r²SCAN ΔSCF on r²SCAN+rVV10 geometries run on hydroxylated anatase TiO2(001) surface (4.7 terminal OH/nm²), surface Ti atom (bonded to 6 O; 1.6 Å below the adsorbate-free surface's top heavy atom) beside intact adsorbed HfCl4, coverage 0.78 per nm² (remark: its lab check passed, but had no case like this; the real surface's full reconstruction is left out; less sure, as electrons probably drifted into a level that the hole pulls down; less sure for a transition metal in a compound) finished: Ti 2p3/2 relative binding energy (substrate line set to zero) = 0.20 eV, final-state contribution to the Ti 2p3/2 core-level shift relative to the substrate peak = -0.01 eV